DFT results

Crystal & Space group & System & Theory & Result \\
\hline
PbFCl-type NdSF & - & (001) surface, 20.4 Å film & r²SCAN & electron affinity 5.43 eV \\
Mo$_3$S$_5$Te & Cm & - & r2SCAN+D3(BJ) & mean electron effective mass 0.67 m_e \\
Ta$_2$Mo$_5$ & R$\bar{3}$m & (0001) surface, 6.4 Å film & r²SCAN & mean distance to the nearest neighbour 2.641 Å; distance between the film's outermost nuclei 5.074 Å; shortest distance between two atoms 2.537 Å \\
RbLiZnS$_2$ & F222 & - & r²SCAN & volume 21.6 Å³/atom \\